DFT results

compound  system  method  remark  result
wurtzite GaN with Ca on 16.7% of the cation sites and Ge on 16.7% of the cation sites  stress-free, one quasi-random Ga32Ca8Ge8N48 cell, lowest unconstrained path found for polarization reversal in 48 formula units  DFT-r2SCAN  not checked against measurements  ferroelectric switching barrier 77.0 meV per formula unit
wz-AlN with a cation-site Yb concentration of 25%  zero stress, one Al36Yb12N48 SQS supercell, best unconstrained minimum-energy path found for switching 48 f.u.  DFT-PBEsol  not checked against measurements  ferroelectric switching barrier 67.7 meV per formula unit
Ti-alloyed polar Pca2₁ Hf0.5Zr0.5O2 with Ti on 18.8% of cation sites  zero stress, single Hf13Zr13Ti6O64 SQS, homogeneous polarization switching via the tetragonal phase  DFT-PBEsol  not checked against measurements; the tetragonal structure is distorted  ferroelectric switching barrier 47.6 meV per formula unit; energy difference between the reversed and initial states at fixed dopant positions -1.5 meV per formula unit; c-axis spontaneous polarization, half the polarization change on switching 53.2 μC/cm²
wz-AlN with a cation-site B concentration of 8.33%  biaxially strained (-1%) (0001) film, single Al44B4N48 SQS, coherent polarization reversal through the layered hexagonal phase  DFT-PBEsol  not checked against measurements  ferroelectric switching barrier 435.7 meV per formula unit; energy difference between the reversed and initial states at fixed dopant positions 0.0 meV per formula unit
HfO2 in the polar orthorhombic phase (space group Pca2_1, No. 29) with uncompensated V_O on 3.12% of O sites  (001) film at 0% biaxial strain, Hf32O62 cell, uniform polarization reversal with the polar and spacer layers swapping roles  r²SCAN+rVV10  not checked against measurements  ferroelectric switching barrier 84.0 meV per formula unit; energy difference between the reversed and initial states at fixed dopant positions 14.7 meV per formula unit; c-axis spontaneous polarization, half the polarization change on switching 54.6 μC/cm²
HfO2 (polar orthorhombic, No. 29) doped with La and Nb on 12.5% and 12.5% of the cation sites respectively  stress-free, one Hf24La4Nb4O64 SQS, homogeneous ferroelectric reversal, oxygen shifting across the cation planes via the Pbcm phase  r²SCAN+rVV10  not checked against measurements  ferroelectric switching barrier 120.3 meV per formula unit; energy difference between the reversed and initial states at fixed dopant positions 4.3 meV per formula unit; c-axis spontaneous polarization, half the polarization change on switching 68.9 μC/cm²
HfO2 (polar orthorhombic, No. 29) doped with La and Mo on 12.5% and 6.25% of the cation sites respectively  σ = 0, one Hf26La4Mo2O64 SQS supercell, coherent polarization reversal with polar/spacer layer exchange  DFT-r2SCAN  not checked against measurements  ferroelectric switching barrier 19.9 meV per formula unit; energy difference between the reversed and initial states at fixed dopant positions 16.0 meV per formula unit; c-axis spontaneous polarization, half the polarization change on switching 40.7 μC/cm²
N-substituted o-HfO2 (Pca2₁, polar) with N on 3.12% of anion sites and compensating vacancies on 1.56% of O sites  zero stress, Hf32O61N2 supercell, lowest-energy unconstrained polarization switching path found for 32 formula units  r²SCAN+rVV10  not checked against measurements  ferroelectric switching barrier 53.1 meV per formula unit
Ti-alloyed polar Pca2₁ Hf0.5Zr0.5O2 with Ti on 6.25% of cation sites  (001) film, -2% biaxial strain, Hf15Zr15Ti2O64 SQS cell, homogeneous polarization switching with polar and spacer layers interchanged  HSE06 on r²SCAN+rVV10 geometries  not checked against measurements  ferroelectric switching barrier 62.7 meV per formula unit
polar o-Hf0.5Zr0.5O2 co-doped with cation-site Nb (6.25%) and anion-site N (3.12%)  zero stress, one Hf15Zr15Nb2O62N2 SQS supercell, best unconstrained minimum-energy path found for switching 32 f.u.  HSE06 on r²SCAN+rVV10 geometries  not checked against measurements  ferroelectric switching barrier 47.3 meV per formula unit
wurtzite AlN with Lu on 8.33% of the cation sites  (0001) film at +2% biaxial strain, one quasi-random Al44Lu4N48 cell, uniform polarization reversal through the layered hexagonal structure  DFT (LDA)  not checked against measurements  ferroelectric switching barrier 224.8 meV per formula unit; energy difference between the reversed and initial states at fixed dopant positions 0.2 meV per formula unit; c-axis spontaneous polarization, half the polarization change on switching 118.1 μC/cm²
polar orthorhombic (Pca21) Hf0.5Zr0.5O2 with Y on 6.25% of the cation sites, Ga on 6.25% of the cation sites and compensating vacancies on 3.12% of the O sites  stress-free, one quasi-random Hf14Zr14Y2Ga2O62 cell, uniform polarization reversal with the polar and spacer layers swapping roles  HSE06 on r²SCAN+rVV10 geometries  not checked against measurements  ferroelectric switching barrier 43.9 meV per formula unit
polar orthorhombic (Pca21) Hf0.5Zr0.5O2 with Pb on 3.12% of the cation sites and compensating vacancies on 1.56% of the O sites  stress-free, one Zr16Hf15PbO63 SQS, homogeneous ferroelectric reversal, oxygen shifting across the cation planes via the Pbcm phase  HSE06 on r²SCAN+rVV10 geometries  not checked against measurements  ferroelectric switching barrier 172.5 meV per formula unit
polar orthorhombic (Pca21) Hf0.5Zr0.5O2 with Mg on 3.12% of the cation sites and compensating vacancies on 1.56% of the O sites  (111) film at 0% biaxial strain, one quasi-random Zr16Hf15MgO63 cell, uniform polarization reversal with the polar and spacer layers swapping roles  DFT (LDA)  not checked against measurements  ferroelectric switching barrier 54.4 meV per formula unit; energy difference between the reversed and initial states at fixed dopant positions 20.7 meV per formula unit; c-axis spontaneous polarization, half the polarization change on switching 52.8 μC/cm²
charge-compensated Gd/Ce co-doped polar orthorhombic Hf0.5Zr0.5O2 (Pca2_1) with Gd on 12.5% and Ce on 6.25% of cation sites and vacancies on 3.12% of O sites  stress-free, one Hf13Zr13Gd4Ce2O62 SQS, homogeneous ferroelectric reversal, oxygen shifting across the cation planes via the Pbcm phase  r²SCAN+rVV10  not checked against measurements; the polar phase is strongly distorted; a more distorted form of the stress-free polar phase is lower  ferroelectric switching barrier 132.6 meV per formula unit; energy difference between the reversed and initial states at fixed dopant positions 59.1 meV per formula unit; c-axis spontaneous polarization, half the polarization change on switching 75.5 μC/cm²
polar orthorhombic (Pca21) ZrO2 with Al on 6.25% of the cation sites and compensating vacancies on 1.56% of the O sites  (111)-oriented film at -1% biaxial strain, single Zr30Al2O63 special quasirandom structure, lowest unconstrained polarization-switching path found for 32 formula units  DFT-PBEsol  not checked against measurements; the polar phase is strongly distorted  ferroelectric switching barrier 16.2 meV per formula unit
magnesium- and tantalum-codoped wurtzite AlN, with 4.17% and 2.08% of cation sites occupied, respectively  fully relaxed, one Al45Mg2TaN48 SQS, uniform switching through the layered hexagonal (P6_3/mmc) structure  DFT-r2SCAN  not checked against measurements  ferroelectric switching barrier 202.2 meV per formula unit; energy difference between the reversed and initial states at fixed dopant positions 1.1 meV per formula unit; c-axis spontaneous polarization, half the polarization change on switching 132.3 μC/cm²
polar orthorhombic (Pca21) HfO2  (101) film at +1% biaxial strain, uniform polarization reversal with the polar and spacer layers swapping roles  DFT (LDA)  not checked against measurements  ferroelectric switching barrier 111.9 meV per formula unit; c-axis spontaneous polarization, half the polarization change on switching 54.6 μC/cm²
wz-Al0.75Sc0.25N with a cation-site B concentration of 8.33%  biaxially strained (+2%) (0001) film, single Al32Sc12B4N48 SQS, coherent polarization reversal through the layered hexagonal phase  r²SCAN+rVV10  not checked against measurements  ferroelectric switching barrier 141.7 meV per formula unit; energy difference between the reversed and initial states at fixed dopant positions 8.3 meV per formula unit
polar orthorhombic (Pca21) HfO2 with Al on 18.8% of the cation sites and compensating vacancies on 4.69% of the O sites  zero stress, one Hf26Al6O61 SQS supercell, best unconstrained minimum-energy path found for switching 32 f.u.  r²SCAN+rVV10  not checked against measurements; the polar phase is strongly distorted  ferroelectric switching barrier 6.8 meV per formula unit
Hf0.5Zr0.5O2 (polar orthorhombic, No. 29) doped with Sc and Ta on 12.5% and 12.5% of the cation sites respectively  σ = 0, one Hf12Zr12Sc4Ta4O64 SQS supercell, coherent polarization reversal with polar/spacer layer exchange  HSE06 on r²SCAN+rVV10 geometries  not checked against measurements; may be too low, as this method's own top may lie elsewhere; another path to the same state is lower  ferroelectric switching barrier 35.1 meV per formula unit
wz-GaN with a cation-site B concentration of 16.7%  (0001)-oriented film at -1% biaxial strain, single Ga40B8N48 special quasirandom structure, lowest unconstrained polarization-switching path found for 48 formula units  DFT-PBEsol  not checked against measurements  ferroelectric switching barrier 111.3 meV per formula unit
wz-Al0.75Sc0.25N with a cation-site Lu concentration of 4.17%  zero stress, one Al34Sc12Lu2N48 SQS supercell, best unconstrained minimum-energy path found for switching 48 f.u.  r²SCAN+rVV10  not checked against measurements  ferroelectric switching barrier 71.6 meV per formula unit
wurtzite GaN with Sc on 50% of the cation sites  stress-free, one quasi-random Ga24Sc24N48 cell, uniform polarization reversal through the layered hexagonal structure  HSE06 on r²SCAN+rVV10 geometries  not checked against measurements  ferroelectric switching barrier 87.9 meV per formula unit